{"compound": "the gas-phase dissociation TaF → Ta + F", "method": "PBE0-D3(BJ)//ωB97X-D3(BJ)", "remark": "not checked against measurements; includes a large, rough spin-orbit shift; an atom's spin-orbit lowering may be too small", "bond cleavage energy at 0 K [eV]": 5.88}
{"compound": "the gas-phase dissociation LaF2 → LaF + F", "method": "B2GP-PLYP-D3(BJ)//ωB97X-D3(BJ)", "remark": "not checked against measurements", "bond cleavage energy at 0 K [eV]": 6.59}
{"compound": "gas-phase dissociation ZnEt(SiMe3) → ZnEt + SiMe3", "method": "B2GP-PLYP-D3(BJ)//ωB97X-D3(BJ)", "remark": "not checked against measurements", "bond cleavage energy at 0 K [eV]": 2.79}
{"compound": "unimolecular decomposition of CF3Cl(g) to CF3(g) and Cl(g)", "method": "PBE0-D3(BJ)//ωB97X-D3(BJ)", "remark": "not checked against measurements", "bond cleavage energy at 0 K [eV]": 3.62}